Formula  Symmetry  Case  Theory  Remark  Result  experimental value
NbSSe  -  ultrathin sheet  PET-OMAD-S (machine-learned potential)  -  lowest optical-branch frequency at the BZ center (negative for an imaginary mode) 157.4 cm⁻¹  -
B1 HfC  -  (001) biaxial strain, ε = -3%  PET-OMat-S (machine-learned potential)  -  lowest optical-branch frequency at the BZ center (negative for an imaginary mode) 332.1 cm⁻¹  -
AlN  Fm-3m  -4.5% biaxial strain in the (110) plane, other dimensions held  CHGNet 0.3.0 (machine-learned potential)  -  lowest optical-branch frequency at the BZ center (negative for an imaginary mode) 299.9 cm⁻¹  -
lead lanthanum zirconium oxide PbLa2ZrO6  P2_1/c, monoclinic  -  SevenNet-0+D3(BJ) (machine-learned potential)  -  lowest optical-branch frequency at the BZ center (negative for an imaginary mode) -51.77 cm⁻¹  -
KTaO3  Pm-3m  -4.5% uniaxial strain along [111]  DFT (PBE)  doubtful  lowest optical-branch frequency at the BZ center (negative for an imaginary mode) 38.20 cm⁻¹  -
iron oxide Fe7O8  R-3m, rhombohedral  -  PET-OMat-S (machine-learned potential)  doubtful  lowest optical-branch frequency at the BZ center (negative for an imaginary mode) -295.6 cm⁻¹  -
magnesium aluminum oxide MgAl2O4  Imma, orthorhombic  (010) biaxial strain, ε = +2.4%  r2SCAN+D4  -  lowest optical-branch frequency at the BZ center (negative for an imaginary mode) 233.3 cm⁻¹  -
cadmium copper oxide CdCuO2  P4/mmm, tetragonal  -  SevenNet-l3i5 (machine-learned potential)  -  lowest optical-branch frequency at the BZ center (negative for an imaginary mode) -113.1 cm⁻¹  -
NiAs-type CuSn  P6_3/mmc, hexagonal  -  DFT (PBEsol)  -  lowest optical-branch frequency at the BZ center (negative for an imaginary mode) 115.0 cm⁻¹  -
half-Heusler ScNiSb  -  -  DFT (PBEsol)  -  lowest optical-branch frequency at the BZ center (negative for an imaginary mode) 205.7 cm⁻¹  -
rutile-type SiO2  -  +2.4% strain applied along the [110] axis  DFT (PBE)  -  lowest optical-branch frequency at the BZ center (negative for an imaginary mode) 226.1 cm⁻¹; ⟨ε∞⟩ 3.485  unstrained SiO2 (amorphous): electronic permittivity = 2.13
2H-AgAlO2  -  (0001) biaxial strain, ε = +1.5%  DFT (PBEsol)  -  lowest optical-branch frequency at the BZ center (negative for an imaginary mode) 48.87 cm⁻¹; ⟨ε∞⟩ 5.863; isotropically averaged refractive index n(λ → ∞) 2.421; birefringence n∥ − n⊥ relative to the optic axis -0.169  -